SnTaAsO6 in P312 | HSE06 | formation enthalpy: -1.8 eV/atom
cubic VC, applied [110]–[001] shear of +2.25% | rVV10 (remark: without LO-TO splitting) | ω_max(Γ): 517 1/cm
BeZnS2 in P-4m2, #115 | OFR2 | calculated lowest direct band-gap energy E_dir: 3.328 eV
YAu2Al in Fm-3m | PBEsol | formation enthalpy: -0.7 eV/atom
Mg2TiPb in C2/m | r2SCAN+SOC | mean density of states in a window of roughly ±0.4 eV centred on E_F: 0.626 states/eV per atom
KPH2 in Imm2, #44 | PBEsol (remark: without LO-TO splitting) | ω_max(Γ): 2252 1/cm
Ba2SeH2 in P-3m1, #164, under an applied pressure of 8 GPa | r2SCAN+D4 (remark: without LO-TO splitting) | ω_max(Γ): 885 1/cm
In2AlNAs2 in P3m1, #156 | PBEsol | volume: 22 Å^3/atom
Pt3Rh in P6_3/mmc, #194 | OFR2 | mean density of states in a window of roughly ±0.2 eV centred on E_F: 1.938 states/eV per atom
TiMnCoGe in F-43m, #216 | GAM | Hill-averaged shear modulus G_H: 144.7 GPa | VRH Young's modulus: 351.6 GPa | c11: 374.6 GPa | c12: 121.1 GPa | c44: 158.1 GPa | Poisson's ratio (Voigt–Reuss–Hill average): 0.215
ordered Mg0.2Zn0.8S0.6Se0.4 in R3m, #160 | WC (remark: doubtful: it includes the strain energy of another functional's geometry) | formation enthalpy: -0.8 eV/atom
AgAl3P2Te2 in P-4m2, #115 | DSH | calculated lowest direct band-gap energy E_dir: 1.774 eV
ordered Sc0.25In0.25Ga0.5N in R-3m, #166, (0001)-plane biaxial strain: -2.4% | r²SCAN | E_strained − E_unstrained: 21.04 meV/atom | average in-plane stress (tensile positive): -13.40 GPa
wolframite NiWO4, (001)-plane biaxial strain: +2% | HSE06 (remark: not the ground state) | magnetic moment per atom: 0.3 Bohr magnetons per atom
Ge4SnSSe4 in R3m | r2SCAN+rVV10 | volume: 23 Å^3/atom
Pb2SnCl6 in R-3m, #166 | rVV10 | lowest optical phonon frequency at Γ (imaginary shown as negative): 20.85 1/cm
SnSi5 in Imm2, #44 | HSE06 | calculated lowest direct band-gap energy E_dir: 1.129 eV
BaPtInSn2 in Imm2, #44 | PBEsol | mean density of states in a window of roughly ±0.2 eV centred on E_F: 0.400 states/eV per atom | Hill-averaged shear modulus G_H: 26.69 GPa | VRH Young's modulus: 70.66 GPa | free-carrier plasma energy averaged over all directions: 4.001 eV | direction-averaged ρλ: 20.61 10⁻¹⁶ Ω m² | Poisson's ratio (Voigt–Reuss–Hill average): 0.324
ordered PbHgSe1.5Te0.5 in P3m1, #156 | PBEsol (remark: without LO-TO splitting) | ω_max(Γ): 153 1/cm
Ga3AlN3Sb in P3m1, #156 | HSE06 | lowest optical phonon frequency at Γ (imaginary shown as negative): 32.81 1/cm
Ti2ZrAl5 in I4/mmm, #139 | r²SCAN | mean density of states in a window of roughly ±0.2 eV centred on E_F: 0.490 states/eV per atom | Hill-averaged shear modulus G_H: 86.76 GPa | VRH Young's modulus: 208.2 GPa | c11: 204.0 GPa | c12: 79.44 GPa | c13: 65.03 GPa
Al2NP in Pmc2_1, #26 | WC | formation enthalpy: -1.0 eV/atom
PbSi3C3Sn in Pm, #6, (001)-plane biaxial strain: -2% | r2SCAN+rVV10 | mean density of states in a window of roughly ±0.2 eV centred on E_F: 0.290 states/eV per atom | E_strained − E_unstrained: 10.56 meV/atom | average in-plane stress (tensile positive): -5.495 GPa
In2Ga2SbAs3 in C2 | HSE06 | calculated energy band gap: 0.5 eV
LaPtGe3 in I4mm, #107 | HSE06 | bulk modulus B_0: 107 GPa
Zr3PdPtNiAl3 in P-6 | r²SCAN | density: 7.715 g/cm3 | mean distance to the closest neighbouring atom: 2.637 Å | length of lattice vector a: 7.067 Å | c-axis lattice parameter: 3.557 Å | average of the 9 shortest interatomic distances from the Pd site: 2.780 Å
BaZnAuGa2 in Imm2, #44, fixed BaMgAuGa2 cell | r²SCAN | ρ(300 K): 55 μΩ cm
NbPt2Cu in P4/mmm, #123 | HSE06 | lowest optical phonon frequency at Γ (imaginary shown as negative): 68.99 1/cm
ZrAuGa in P6_3mc, #186 | HSEsol | calculated energy band gap: 0.0 eV
CaO2 in C2/c, #15 | PET-OMat-S (machine-learned potential) | isotropic average of the lattice thermal conductivity tensor at room temperature: 9.109 W m-1 K-1 | κ_l,avg (300 K, no isotope scattering): 9.226 W m-1 K-1
Co2RuSn in Fm-3m, #225 | PET-OMat-S (machine-learned potential) | lowest optical phonon frequency at Γ (imaginary shown as negative): 145.2 1/cm
AlGa3Se8 in P1 | r2SCAN+D3(BJ) | directional harmonic mean hole mass ⟨1/m_h*⟩⁻¹: 2.171 m_0 | highest zone-center phonon frequency of the computed cell: 423.4 1/cm | ΔE_mix vs. P-1 GaSe2 and P-1 AlSe2: 1.123 meV/atom